DFT results

Hf3O10Sr4 (I4/mmm), P = 10 GPa; GGA-PBEsol; atomic volume 13.5 A^3/atom
ordered GaTe0.375Se0.625 (P3m1), +4.5% biaxial strain parallel to (0001); rev-vdW-DF2; atomic volume 28.8 A^3/atom
C10F22 (P-1); LDA (remark: doubtful); directional harmonic mean hole mass ⟨1/mh*⟩⁻¹ 4.648 m_e
AlBiIn5P5 (P3m1); PET-OMAD-S (machine-learned potential); atomic volume 26.2 A^3/atom